Relaxed structures from a DFT study of these cases:
- a Ge vacancy with added 3 H near the interface of pseudomorphic Si0.5Ge0.5 on Si(001)
- a Ge vacancy near the interface of pseudomorphic Si0.5Ge0.5 on Si(001)

They can include metastable forms and reference structures, such as a clean host or a free molecule. Learned potentials proposed many of the starting structures, and made any amorphous part.

A periodic cell (Ge59H3Si180, net moment 1 μB), relaxed in r2SCAN:
242
Lattice="12.174 0 0 0 12.174 0 0 0 33.1968" pbc="T T T"
Ge 7.904 0.588 0.699
Si 11.583 1.81 0.685
Si 3.037 3.016 0.738
Si 6.667 4.257 0.678
Ge 10.338 5.464 0.676
Ge 1.826 6.664 0.722
Si 5.459 7.957 0.694
Ge 9.112 9.154 0.707
Ge 0.621 10.304 0.708
Si 4.262 11.565 0.732
Ge 0.019 0.012 2.119
Si 3.647 1.2 2.116
Ge 7.246 2.445 2.113
Ge 10.989 3.621 2.106
Si 2.406 4.81 2.117
Ge 6.067 6.1 2.055
Ge 9.778 7.309 2.134
Si 1.222 8.489 2.128
Si 4.888 9.755 2.099
Si 8.477 10.952 2.129
Si 1.858 0.605 3.518
Si 5.44 1.783 3.517
Ge 9.121 3.033 3.525
Si 0.62 4.249 3.524
Ge 4.223 5.469 3.499
Ge 7.891 6.716 3.526
Si 11.629 7.87 3.519
Ge 3.052 9.141 3.509
Si 6.68 10.35 3.509
Ge 10.312 11.546 3.512
Ge 1.218 2.418 4.943
Ge 4.857 3.612 4.936
Si 0.017 6.057 4.89
Si 3.643 7.299 4.899
Si 7.277 8.547 4.894
Ge 10.986 9.688 4.907
Si 2.463 10.993 4.904
Si 6.079 12.16 4.892
Ge 9.719 1.201 4.991
Ge 8.491 4.864 4.965
Si 7.843 0.604 6.322
Si 6.676 4.212 6.348
Ge 10.389 5.467 6.347
Ge 1.84 6.656 6.306
Ge 5.467 7.895 6.291
Ge 9.113 9.067 6.316
Ge 0.64 10.405 6.329
Si 4.271 11.581 6.268
Si 11.57 1.804 6.371
Si 3.035 3.048 6.356
Ge 3.668 1.202 7.722
Si 7.253 2.405 7.705
Si 10.987 3.615 7.721
Si 2.464 4.846 7.733
Ge 1.199 8.512 7.735
Ge 4.847 9.768 7.701
Ge 8.536 10.963 7.704
Si 0.002 0.023 7.776
Ge 6.079 6.041 7.752
Si 9.718 7.264 7.763
Si 1.837 0.6 9.125
Si 5.48 1.856 9.139
Ge 9.117 3.002 9.061
Ge 0.634 4.235 9.137
Si 4.239 5.438 9.145
Si 7.92 6.675 9.126
Ge 6.697 10.354 9.149
Si 10.365 11.511 9.112
Ge 11.527 7.887 9.185
Ge 3.027 9.146 9.177
Ge 9.713 1.141 10.499
Si 1.293 2.399 10.514
Si 4.829 3.635 10.528
Ge 8.528 4.845 10.524
Si 2.396 10.997 10.53
Ge 6.102 0.052 10.569
Si 0.034 6.05 10.567
Ge 3.659 7.26 10.574
Ge 7.316 8.48 10.565
Si 10.911 9.739 10.555
Ge 11.601 1.796 11.838
Si 3.042 3.05 11.947
Ge 6.661 4.213 11.945
Ge 0.564 10.409 11.937
Ge 4.206 11.603 11.945
Si 7.932 0.604 11.997
Ge 10.393 5.416 11.952
Si 1.816 6.654 11.96
Si 5.488 7.88 11.963
Si 9.13 9.147 11.961
H 11.132 3.154 12.411
Si 3.622 1.258 13.344
Ge 1.205 8.511 13.329
Ge 4.879 9.726 13.332
Si 8.552 10.961 13.348
Si 12.121 0.048 13.383
Si 7.286 2.401 13.367
Si 2.462 4.87 13.352
Ge 6.071 6.077 13.404
Ge 9.713 7.282 13.368
H 10.091 3.49 13.982
H 11.737 3.989 13.994
Ge 1.805 0.634 14.737
Si 10.334 11.575 14.749
Ge 5.446 1.824 14.771
Si 8.972 3.053 14.839
Si 0.73 4.331 14.822
Si 4.231 5.463 14.787
Si 7.908 6.665 14.791
Ge 11.541 7.955 14.799
Ge 3.053 9.086 14.784
Ge 6.723 10.381 14.762
Si 6.071 0.005 16.189
Ge 9.703 1.22 16.168
Ge 1.222 2.473 16.206
Si 4.855 3.674 16.174
Si 8.475 4.88 16.2
Ge 0.019 6.103 16.218
Si 3.648 7.258 16.19
Ge 7.309 8.499 16.184
Si 10.935 9.799 16.175
Ge 2.427 10.961 16.188
Si 7.872 0.601 17.57
Si 11.541 1.843 17.57
Si 3.076 3.059 17.581
Si 6.662 4.279 17.56
Si 10.315 5.463 17.557
Si 1.85 6.718 17.6
Si 5.448 7.899 17.561
Si 9.146 9.15 17.562
Si 0.571 10.363 17.564
Si 4.273 11.575 17.569
Si 12.157 0.016 18.923
Si 3.658 1.224 18.931
Si 7.283 2.444 18.916
Si 10.933 3.658 18.932
Si 2.439 4.876 18.941
Si 6.066 6.092 18.935
Si 9.739 7.308 18.911
Si 1.208 8.544 18.93
Si 4.857 9.736 18.919
Si 8.504 10.958 18.927
Si 1.818 0.618 20.278
Si 5.474 1.833 20.295
Si 9.108 3.045 20.285
Si 0.598 4.265 20.282
Si 4.254 5.484 20.306
Si 7.907 6.704 20.275
Si 11.559 7.911 20.282
Si 3.032 9.148 20.289
Si 6.683 10.341 20.285
Si 10.332 11.574 20.283
Si 9.723 1.221 21.647
Si 1.207 2.439 21.642
Si 8.51 4.877 21.641
Si 12.167 6.089 21.646
Si 3.639 7.316 21.65
Si 7.295 8.521 21.647
Si 10.944 9.742 21.638
Si 2.425 10.97 21.647
Si 6.08 12.173 21.644
Si 4.863 3.655 21.657
Si 7.903 0.606 23.008
Si 11.554 1.829 23.002
Si 3.031 3.046 23.006
Si 6.691 4.265 23.01
Si 10.338 5.479 23.002
Si 1.816 6.7 23.008
Si 5.469 7.915 23.007
Si 9.123 9.131 23.004
Si 0.596 10.352 23
Si 4.253 11.571 23.006
Si 12.162 0.002 24.363
Si 3.643 1.221 24.365
Si 7.298 2.435 24.366
Si 10.948 3.654 24.364
Si 2.425 4.872 24.366
Si 6.078 6.089 24.369
Si 9.731 7.304 24.364
Si 1.204 8.526 24.364
Si 4.861 9.742 24.363
Si 8.513 10.955 24.367
Si 1.816 0.611 25.721
Si 5.471 1.827 25.723
Si 9.124 3.04 25.726
Si 0.599 4.264 25.724
Si 4.252 5.476 25.725
Si 7.907 6.694 25.726
Si 11.555 7.915 25.726
Si 3.034 9.131 25.72
Si 6.686 10.345 25.724
Si 10.338 11.565 25.726
Si 9.732 1.216 27.089
Si 1.21 2.438 27.083
Si 4.864 3.65 27.085
Si 8.514 4.865 27.086
Si 12.165 6.089 27.087
Si 3.64 7.303 27.079
Si 7.295 8.519 27.084
Si 10.946 9.74 27.088
Si 2.426 10.958 27.078
Si 6.078 12.172 27.081
Si 7.902 0.605 28.443
Si 11.563 1.824 28.445
Si 3.038 3.043 28.443
Si 6.69 4.253 28.447
Si 10.34 5.474 28.446
Si 1.819 6.697 28.445
Si 5.467 7.904 28.437
Si 9.118 9.129 28.447
Si 0.604 10.35 28.44
Si 4.252 11.563 28.439
Si 0.005 0 29.804
Si 3.643 1.214 29.801
Si 7.293 2.424 29.811
Si 10.953 3.647 29.807
Si 2.433 4.87 29.804
Si 6.073 6.078 29.802
Si 9.723 7.299 29.804
Si 1.212 8.527 29.802
Si 4.861 9.731 29.791
Si 8.512 10.958 29.807
Si 1.831 0.6 31.175
Si 5.459 1.821 31.171
Si 9.125 3.031 31.162
Si 0.614 4.249 31.162
Si 4.254 5.473 31.174
Si 7.893 6.69 31.163
Si 11.555 7.913 31.151
Si 3.043 9.128 31.161
Si 6.678 10.343 31.156
Si 10.35 11.567 31.154
Si 9.761 1.214 32.524
Si 1.23 2.428 32.538
Si 4.84 3.641 32.542
Si 8.48 4.848 32.509
Si 0 6.085 32.492
Si 3.662 7.312 32.526
Si 7.273 8.517 32.516
Si 10.95 9.74 32.502
Si 2.466 10.951 32.533
Si 6.051 12.158 32.519

A periodic cell (Ge59H3Si180, charge +1), relaxed in r2SCAN:
242
Lattice="12.174 0 0 0 12.174 0 0 0 33.1968" pbc="T T T"
Ge 7.907 0.591 0.697
Si 11.586 1.815 0.686
Si 3.038 3.019 0.738
Si 6.668 4.259 0.675
Ge 10.34 5.469 0.677
Ge 1.827 6.669 0.721
Si 5.459 7.961 0.693
Ge 9.111 9.16 0.709
Ge 0.624 10.308 0.707
Si 4.262 11.57 0.73
Ge 6.066 6.101 2.05
Ge 0.023 0.016 2.118
Si 3.645 1.202 2.115
Ge 7.248 2.447 2.109
Ge 10.993 3.626 2.106
Si 2.406 4.816 2.114
Ge 9.781 7.316 2.134
Si 1.225 8.495 2.128
Si 4.887 9.759 2.096
Si 8.474 10.956 2.132
Si 1.858 0.606 3.521
Si 5.441 1.785 3.508
Ge 9.122 3.038 3.52
Si 0.622 4.254 3.524
Ge 4.221 5.477 3.494
Ge 7.89 6.717 3.517
Si 11.632 7.877 3.519
Ge 3.054 9.149 3.509
Si 6.673 10.355 3.509
Ge 10.314 11.551 3.507
Ge 1.223 2.422 4.943
Ge 4.857 3.616 4.92
Si 0.025 6.064 4.887
Si 3.65 7.308 4.897
Si 7.27 8.545 4.884
Ge 10.992 9.697 4.907
Si 2.463 10.995 4.914
Si 6.06 12.164 4.893
Ge 9.718 1.205 4.984
Ge 8.495 4.87 4.961
Si 7.835 0.602 6.301
Si 3.047 3.05 6.35
Si 6.67 4.224 6.33
Ge 10.396 5.473 6.341
Ge 1.848 6.666 6.301
Ge 5.468 7.907 6.295
Ge 9.113 9.055 6.293
Ge 0.639 10.409 6.343
Si 4.256 11.595 6.29
Si 11.57 1.805 6.364
Si 7.226 2.401 7.674
Si 11.013 3.623 7.712
Si 2.494 4.857 7.713
Ge 1.208 8.511 7.745
Ge 4.84 9.775 7.713
Ge 8.504 10.943 7.67
Si 0 0.036 7.787
Ge 3.637 1.218 7.755
Ge 6.086 6.046 7.75
Si 9.726 7.269 7.759
Ge 9.095 3.04 8.995
Si 5.479 1.861 9.143
Ge 0.677 4.249 9.114
Si 4.25 5.452 9.147
Si 7.927 6.688 9.116
Si 10.342 11.463 9.06
Si 1.795 0.647 9.183
Ge 11.524 7.898 9.191
Ge 3.022 9.166 9.192
Ge 6.697 10.351 9.156
Ge 9.564 1.112 10.387
Si 4.846 3.648 10.528
Ge 8.52 4.835 10.506
Si 0.077 6.049 10.549
Si 2.398 11.029 10.544
Ge 6.12 0.059 10.576
Si 1.268 2.469 10.597
Ge 3.667 7.276 10.579
Ge 7.326 8.475 10.572
Si 10.916 9.748 10.57
H 11.159 1.257 10.798
Ge 10.456 5.251 11.878
Ge 0.543 10.513 11.944
Si 3.071 3.091 11.963
Ge 6.675 4.206 11.953
Si 1.821 6.697 11.97
Si 5.498 7.882 11.974
Si 9.162 9.069 11.969
Ge 4.217 11.622 11.96
Si 7.946 0.568 12.054
Ge 11.534 2.333 12.109
Ge 1.195 8.573 13.331
Ge 4.891 9.735 13.338
Si 12.084 0.196 13.373
Si 3.635 1.284 13.357
Si 7.315 2.405 13.39
Si 2.488 4.911 13.366
Ge 6.09 6.076 13.411
Ge 9.768 7.151 13.37
Si 8.59 10.898 13.375
H 11.818 3.887 13.96
H 10.115 3.541 14.065
Ge 1.803 0.663 14.736
Ge 5.462 1.833 14.785
Si 0.766 4.322 14.828
Si 4.252 5.48 14.803
Si 7.928 6.647 14.8
Ge 11.552 7.948 14.795
Ge 3.057 9.103 14.785
Ge 6.733 10.379 14.776
Si 10.356 11.595 14.755
Si 8.983 3.065 14.88
Si 6.083 0.009 16.2
Ge 9.706 1.218 16.193
Ge 1.247 2.478 16.237
Si 4.866 3.683 16.189
Si 8.465 4.882 16.24
Ge 0.02 6.094 16.217
Si 3.656 7.273 16.196
Ge 7.326 8.495 16.187
Si 10.944 9.799 16.173
Ge 2.425 10.974 16.188
Si 7.874 0.607 17.59
Si 11.551 1.848 17.583
Si 3.095 3.067 17.604
Si 6.656 4.285 17.591
Si 10.32 5.467 17.57
Si 1.857 6.713 17.599
Si 5.459 7.905 17.566
Si 9.155 9.159 17.566
Si 0.577 10.362 17.566
Si 4.276 11.585 17.57
Si 12.164 0.016 18.93
Si 3.67 1.226 18.945
Si 7.286 2.448 18.936
Si 10.941 3.662 18.945
Si 9.749 7.317 18.918
Si 1.215 8.542 18.931
Si 4.864 9.744 18.919
Si 8.51 10.961 18.938
Si 2.449 4.883 18.955
Si 6.066 6.104 18.953
Si 1.825 0.619 20.285
Si 5.48 1.835 20.313
Si 9.115 3.051 20.297
Si 0.606 4.27 20.291
Si 4.258 5.494 20.323
Si 7.914 6.713 20.282
Si 11.567 7.917 20.289
Si 3.04 9.149 20.289
Si 6.686 10.347 20.292
Si 10.339 11.578 20.291
Si 1.214 2.442 21.649
Si 8.516 4.884 21.649
Si 10.952 9.747 21.645
Si 6.087 0.001 21.657
Si 9.73 1.225 21.655
Si 4.868 3.661 21.669
Si -0.001 6.095 21.653
Si 3.643 7.325 21.662
Si 7.3 8.527 21.654
Si 2.432 10.971 21.651
Si 7.91 0.61 23.016
Si 11.56 1.833 23.009
Si 3.036 3.05 23.015
Si 6.697 4.272 23.017
Si 10.344 5.486 23.009
Si 1.82 6.707 23.016
Si 5.475 7.921 23.015
Si 9.128 9.137 23.01
Si 0.603 10.356 23.007
Si 4.257 11.573 23.013
Si 12.168 0.007 24.369
Si 3.648 1.224 24.371
Si 7.304 2.44 24.371
Si 10.953 3.659 24.369
Si 2.429 4.877 24.372
Si 6.082 6.094 24.375
Si 9.736 7.31 24.37
Si 1.208 8.532 24.372
Si 4.866 9.747 24.371
Si 8.52 10.959 24.374
Si 1.821 0.615 25.727
Si 5.476 1.831 25.727
Si 9.13 3.046 25.731
Si 0.603 4.269 25.73
Si 4.256 5.48 25.731
Si 7.911 6.699 25.731
Si 11.559 7.92 25.732
Si 3.038 9.135 25.726
Si 6.692 10.351 25.73
Si 10.345 11.569 25.732
Si 6.083 0.003 27.086
Si 9.737 1.22 27.093
Si 1.214 2.442 27.087
Si 4.868 3.653 27.089
Si 8.518 4.87 27.09
Si 12.168 6.093 27.092
Si 3.644 7.307 27.085
Si 7.299 8.523 27.089
Si 10.95 9.744 27.093
Si 2.431 10.962 27.083
Si 7.906 0.61 28.447
Si 11.566 1.829 28.448
Si 3.041 3.047 28.446
Si 1.821 6.701 28.449
Si 5.471 7.908 28.441
Si 0.608 10.354 28.443
Si 4.256 11.567 28.442
Si 6.693 4.257 28.45
Si 10.343 5.479 28.45
Si 9.122 9.134 28.451
Si 0.008 0.004 29.806
Si 3.646 1.217 29.803
Si 7.296 2.429 29.813
Si 10.956 3.652 29.81
Si 2.435 4.874 29.806
Si 6.076 6.082 29.805
Si 9.726 7.304 29.807
Si 1.214 8.531 29.805
Si 4.864 9.735 29.793
Si 8.515 10.962 29.81
Si 1.833 0.605 31.176
Si 5.462 1.825 31.171
Si 9.129 3.035 31.165
Si 0.616 4.254 31.164
Si 4.256 5.477 31.176
Si 7.895 6.694 31.165
Si 11.556 7.918 31.153
Si 3.045 9.132 31.162
Si 6.68 10.347 31.158
Si 10.353 11.572 31.156
Si 9.765 1.218 32.525
Si 1.232 2.433 32.538
Si 4.84 3.642 32.542
Si 8.483 4.853 32.511
Si 0.001 6.09 32.493
Si 3.663 7.315 32.525
Si 7.274 8.521 32.517
Si 10.951 9.745 32.505
Si 2.468 10.955 32.532
Si 6.053 12.162 32.52

A periodic cell (Ge59H3Si180, charge +1), relaxed in r2SCAN:
242
Lattice="12.174 0 0 0 12.174 0 0 0 33.1968" pbc="T T T"
Ge 7.913 0.588 0.701
Si 11.592 1.811 0.688
Si 3.045 3.015 0.743
Si 6.676 4.258 0.68
Ge 10.346 5.464 0.678
Ge 1.835 6.665 0.724
Si 5.467 7.958 0.696
Ge 9.12 9.155 0.709
Ge 0.631 10.304 0.71
Si 4.27 11.566 0.735
Ge 0.03 0.011 2.121
Si 3.655 1.198 2.122
Ge 7.254 2.444 2.113
Ge 10.999 3.621 2.108
Si 2.415 4.811 2.118
Ge 6.076 6.101 2.055
Ge 9.788 7.31 2.135
Si 1.232 8.489 2.131
Si 4.897 9.755 2.101
Si 8.486 10.951 2.132
Si 1.865 0.6 3.524
Si 5.45 1.782 3.518
Ge 9.129 3.033 3.524
Si 0.629 4.249 3.525
Ge 4.232 5.47 3.498
Ge 7.9 6.717 3.524
Si 11.638 7.87 3.52
Ge 3.063 9.141 3.51
Si 6.689 10.35 3.511
Ge 10.322 11.548 3.512
Ge 1.229 2.417 4.944
Ge 4.866 3.612 4.933
Si 0.028 6.057 4.89
Si 3.657 7.298 4.9
Si 7.287 8.544 4.896
Ge 10.996 9.688 4.908
Si 2.473 10.986 4.912
Si 6.087 12.158 4.894
Ge 9.727 1.201 4.992
Ge 8.498 4.864 4.963
Si 7.851 0.601 6.321
Si 6.684 4.212 6.344
Ge 10.397 5.466 6.342
Ge 1.852 6.655 6.303
Ge 5.478 7.898 6.295
Ge 9.123 9.071 6.314
Ge 0.642 10.402 6.335
Si 4.28 11.58 6.272
Si 11.581 1.801 6.369
Si 3.048 3.045 6.353
Ge 3.677 1.203 7.725
Si 7.254 2.401 7.702
Si 10.998 3.615 7.717
Si 2.485 4.848 7.726
Ge 1.218 8.505 7.742
Ge 4.857 9.767 7.707
Ge 8.545 10.962 7.708
Si 0.013 0.023 7.78
Ge 6.087 6.036 7.755
Si 9.729 7.26 7.762
Ge 9.126 2.989 9.044
Si 1.846 0.605 9.127
Si 5.487 1.855 9.142
Ge 0.654 4.229 9.12
Si 7.926 6.691 9.121
Si 10.374 11.514 9.112
Si 4.249 5.44 9.15
Ge 11.525 7.901 9.188
Ge 3.037 9.154 9.185
Ge 6.705 10.358 9.151
Ge 9.716 1.141 10.507
Si 1.308 2.407 10.518
Si 4.834 3.635 10.53
Ge 8.503 4.815 10.513
Si 2.405 11.006 10.537
Ge 6.108 0.052 10.576
Si 0.096 6.049 10.558
Ge 3.674 7.267 10.577
Ge 7.32 8.481 10.574
Si 10.925 9.748 10.569
Ge 11.598 1.837 11.827
Ge 10.358 5.557 11.839
Ge 0.569 10.444 11.946
Si 7.939 0.596 12.002
Si 3.051 3.061 11.956
Ge 6.654 4.207 11.965
Si 1.841 6.678 11.981
Si 5.494 7.886 11.975
Si 9.14 9.144 11.958
Ge 4.212 11.61 11.955
H 11.119 3.219 12.361
Ge 1.215 8.54 13.339
Ge 4.887 9.734 13.342
Si 12.12 0.088 13.395
Si 3.628 1.267 13.353
Si 7.292 2.392 13.38
Si 2.476 4.882 13.363
Ge 6.076 6.081 13.414
Ge 9.725 7.286 13.422
Si 8.562 10.953 13.366
H 10.077 3.528 13.966
H 11.741 4.029 13.98
Ge 1.81 0.652 14.746
Ge 5.448 1.831 14.783
Si 8.976 3.071 14.838
Si 0.732 4.354 14.821
Si 4.239 5.472 14.802
Si 7.9 6.665 14.814
Ge 11.569 7.973 14.821
Ge 3.062 9.101 14.797
Ge 6.727 10.388 14.776
Si 10.341 11.591 14.757
Si 6.077 0.014 16.201
Ge 9.711 1.238 16.174
Ge 1.223 2.491 16.212
Si 4.863 3.682 16.187
Si 8.48 4.883 16.219
Ge 0.031 6.111 16.238
Si 3.656 7.27 16.201
Ge 7.314 8.511 16.2
Si 10.942 9.817 16.189
Ge 2.432 10.976 16.199
Si 7.879 0.617 17.576
Si 11.547 1.858 17.579
Si 3.078 3.074 17.588
Si 6.664 4.288 17.576
Si 10.321 5.474 17.57
Si 1.861 6.73 17.615
Si 5.453 7.909 17.575
Si 9.154 9.162 17.573
Si 0.579 10.375 17.576
Si 4.279 11.587 17.579
Si 12.163 0.029 18.932
Si 3.662 1.236 18.938
Si 7.289 2.454 18.929
Si 10.94 3.668 18.944
Si 6.073 6.103 18.948
Si 9.746 7.32 18.922
Si 1.216 8.556 18.942
Si 4.863 9.748 18.929
Si 8.511 10.972 18.934
Si 2.447 4.886 18.954
Si 1.824 0.628 20.287
Si 5.478 1.843 20.304
Si 9.115 3.055 20.296
Si 0.605 4.274 20.293
Si 4.261 5.494 20.319
Si 7.914 6.715 20.286
Si 11.566 7.921 20.293
Si 3.04 9.158 20.3
Si 6.69 10.353 20.292
Si 10.339 11.585 20.291
Si 10.951 9.752 21.646
Si 6.086 0.009 21.653
Si 9.73 1.231 21.656
Si 1.214 2.448 21.652
Si 4.87 3.665 21.668
Si 8.517 4.887 21.651
Si 0 6.098 21.656
Si 3.646 7.326 21.66
Si 7.303 8.532 21.654
Si 2.432 10.98 21.657
Si 7.909 0.615 23.016
Si 11.561 1.837 23.011
Si 3.039 3.054 23.016
Si 6.698 4.274 23.019
Si 10.346 5.488 23.011
Si 1.823 6.709 23.017
Si 5.477 7.925 23.015
Si 9.13 9.14 23.012
Si 0.603 10.36 23.009
Si 4.26 11.58 23.014
Si 12.169 0.01 24.371
Si 3.65 1.229 24.374
Si 7.306 2.443 24.373
Si 10.955 3.662 24.372
Si 2.433 4.88 24.374
Si 6.085 6.098 24.376
Si 9.738 7.313 24.372
Si 1.211 8.535 24.372
Si 4.868 9.75 24.371
Si 8.52 10.963 24.374
Si 1.824 0.617 25.729
Si 5.479 1.833 25.73
Si 9.132 3.047 25.733
Si 0.607 4.271 25.732
Si 4.26 5.482 25.732
Si 7.915 6.7 25.733
Si 11.562 7.921 25.733
Si 3.041 9.138 25.727
Si 6.694 10.352 25.732
Si 10.345 11.571 25.733
Si 6.086 0.004 27.088
Si 9.74 1.222 27.095
Si 1.218 2.444 27.089
Si 4.872 3.656 27.092
Si 8.522 4.871 27.093
Si 12.172 6.095 27.094
Si 3.648 7.309 27.086
Si 7.303 8.525 27.091
Si 10.953 9.745 27.094
Si 2.434 10.964 27.084
Si 7.91 0.61 28.449
Si 3.046 3.047 28.449
Si 5.475 7.908 28.443
Si 0.612 10.354 28.445
Si 4.26 11.567 28.445
Si 11.571 1.829 28.45
Si 6.698 4.257 28.453
Si 10.348 5.478 28.452
Si 1.827 6.701 28.451
Si 9.126 9.134 28.453
Si 0.014 0.004 29.809
Si 3.652 1.217 29.807
Si 7.301 2.428 29.816
Si 10.961 3.651 29.812
Si 2.44 4.873 29.809
Si 6.081 6.082 29.807
Si 9.731 7.303 29.809
Si 1.219 8.531 29.807
Si 4.869 9.735 29.796
Si 8.52 10.962 29.812
Si 1.839 0.603 31.179
Si 5.468 1.824 31.175
Si 9.134 3.033 31.167
Si 0.622 4.251 31.167
Si 4.261 5.475 31.18
Si 7.901 6.692 31.167
Si 11.563 7.915 31.155
Si 3.051 9.13 31.165
Si 6.686 10.346 31.16
Si 10.358 11.57 31.158
Si 9.77 1.216 32.528
Si 1.238 2.43 32.542
Si 4.847 3.641 32.547
Si 8.489 4.85 32.512
Si 0.008 6.087 32.495
Si 3.67 7.314 32.529
Si 7.281 8.519 32.52
Si 10.96 9.742 32.506
Si 2.475 10.953 32.536
Si 6.059 12.16 32.523
